First-principles data

Calculations on one impact of a neutral 15 eV Ar atom on uncovered MgO(100) substrate (incident along the normal, on a line that passes 1.09 Å from O at the top and 1.11 Å from Mg at the top, slab at 0 K) with r2SCAN molecular dynamics (remark: not checked against measurements; one trajectory, not a mean) yield a residual broken-bond count in the slab of 0.00.
With r²SCAN, we obtain for the complex formed by a Si antisite on the N site and a Mg substitutional on Si in beta-Si3N4 (P6_3/m) (on the N site with 3 Si neighbours at a mean 1.73 Å, net spin 0 μB at charge +1 and 1 μB at charge 0) (remark: such barriers missed their lab check, and real ones can be far lower) a classical barrier for electron capture at charge state +1 (configuration-coordinate diagram) of 0.98 eV, a Marcus-theory energy barrier to electron capture, initial charge +1 of 0.75 eV, a classical hole capture barrier at charge 0 from the configuration coordinate diagram of 0.89 eV and an E_b (Marcus), hole capture, q = 0 of 0.60 eV.
With r2SCAN+rVV10, we obtain for the band of the O-H stretch of hydrogen-bonded OH bonded to two Hf (the higher in wavenumber of 2 such; one mode per cell) at the reacting site after the step O-H* + MoO2Cl2 → O-MoO2Cl* + HCl on hydroxylated monoclinic HfO2(001), with 7.6 bridging OH per nm² (1.1 nm² cell) (remark: such values missed their lab check in r2SCAN+rVV10; the product may have lower forms) a harmonic normal-mode frequency of 3346 1/cm and a harmonic freq. (deuterated, H → D) of 2437 1/cm.
Calculations on AlCo (Pm-3m) (in compression along [111], other stresses relaxed) with r²SCAN yield a small-strain Young's modulus of 388 GPa.
With r2SCAN with HSE06 band edges, we obtain for Bi on W's site in WO3 (P21/c) (with the pure elements as reservoirs) (remark: not checked against measurements) a ΔH_f (E_F = E_VBM + E_g/2) of 7.97 eV and an equilibrium charge state for a mid-gap Fermi level of -1 e.
With B2GP-PLYP-D3(BJ)//ωB97X-D3(BJ), we obtain for the gas-phase dissociative electron attachment e⁻ + RhCp(CO)(thf) → Rh(CO)(thf)⁻ + Cp (thf: tetrahydrofuran) (remark: not checked against measurements) a thermodynamic energy threshold E_thr at 0 K of 1.80 eV.
With RPBE//rev-vdW-DF2, we obtain for the reaction Rh(C2H4)2(acac)* → Rh(C2H4)(acac)* + C2H4* on Rh(211) precovered with 11.2 B per nm² (1.78 nm² cell, acac: acetylacetonate) (remark: DFT didn't follow the whole path; it binds differently on the clean surface; the top lies below the separated reactants or products) a coverage-induced shift of the transition-state energy from its clean-surface value, both relative to the gas phase of -0.60 eV.
With HSE06 on r2SCAN geometries, we obtain for an In atom (neighbours O at 2.07, 2.10, 2.13, 2.22 and 2.23 Å; nearest metal Ga at 2.89 Å; 2.35 Å from the defect) at an O vacancy (charge +1; the missing O was bonded to 2 In and 1 Ga; nearest metals Ga at 1.7 Å, In at 2.3 Å, In at 2.4 Å, In at 3.1 Å and Ga at 3.5 Å) in amorphous In-Ga oxide (In:Ga = 3:1) (remark: not checked against measurements; a learned potential made the glass; this method's Ga and In couplings were 30 to 70% too small in two measured radicals; the isotropic part lacks core polarization; this form is never the stable one in HSE06) an isotropic part of the ¹¹⁵In hyperfine tensor of 120 MHz, a ¹¹⁵In A-tensor principal value (smallest by absolute value) of 105 MHz, a principal ¹¹⁵In hyperfine coupling constant of intermediate magnitude of 108 MHz and a principal hyperfine parameter A_ii of ¹¹⁵In (largest in magnitude) of 148 MHz.
Calculations on the reaction Ru(PhEt)(chd)* → Ru(cyclo[CH2CHCHCHCHCH])(PhEt)* + H* on Ru(10-15) precovered with 5.9 NH per nm² (1.69 nm² cell, PhEt: ethylbenzene, chd: 1,3-cyclohexadiene) with r2SCAN+rVV10//rev-vdW-DF2 (remark: the same calculation in rev-vdW-DF2 missed its lab check on clean surfaces' barriers; the barrier may be far too high, as the path may not begin at the reactant's lowest pose; the layer rearranges into a higher form than its reference, and a lower one may exist; the search may have missed a lower arrangement of the layer; the barrier may be too low, as DFT didn't follow the whole path) yield an E_a,app (from the gas-phase reactant) of -2.80 eV.
With r2SCAN molecular dynamics, we obtain for one impact of a neutral 25 eV Xe atom on Mo(110), with half a layer of O in threefold hollows (2×1) (incident along the normal, on a line that passes 0.97 Å from Mo 0.1 Å below the top and 1.70 Å from Mo at the top, slab at 0 K, depths below the host's highest atom, negative above it) (remark: one trajectory, not a mean) an instantaneous slab kinetic energy (t = 1.3 fs) of 0.00 eV, an instantaneous slab kinetic energy (t = 11.6 fs) of 0.00 eV, an instantaneous slab kinetic energy (t = 22.3 fs) of 0.00 eV, an instantaneous slab kinetic energy (t = 33.1 fs) of 0.04 eV, an instantaneous slab kinetic energy (t = 44.3 fs) of 0.33 eV and an instantaneous slab kinetic energy (t = 52.2 fs) of 2.96 eV.
With TASK on r2SCAN geometries, we obtain for SrTiO3 in the cubic Pm-3m structure with 6.25% of the Ti atoms replaced by Ce (1.0×10²¹ cm⁻³) (periodic array of neutral dopants, at the undoped r2SCAN lattice, no spin-orbit coupling) (remark: not checked against measurements) a computed host E_g without dopants of 2.707 eV.
With HSE06-D3(BJ)//r2SCAN+rVV10, we obtain for the reaction H2(g) + CH3* → H* + CH4(g) (exchange with a surface group; the molecule's H atom bonds to the surface group's C atom, and the rest of the molecule stays on the surface) at a surface In atom on otherwise adsorbate-free InN(10-10) surface (a neighbouring N bears H, 1.61 nm² cell) (remark: not checked against measurements) an activation barrier relative to the adsorbed state of 1.14 eV, a transition-state energy relative to the separated reactants of 0.96 eV, an activation energy of the reverse reaction starting from the adsorbed products of 1.20 eV and an overall activation energy, largest rise from any state to a later one, with desorption included of 1.14 eV.